Simulation summary

With r2SCAN meta-GGA, we obtain for Al7Pd16La6 (Fm-3m, No. 225) a shear modulus μ of 31 GPa and an E-modulus of 85 GPa.
With r2SCAN meta-GGA, we obtain for TaTi2C2N (P63/mmc, No. 194) a shear modulus μ of 210 GPa and an E-modulus of 509 GPa.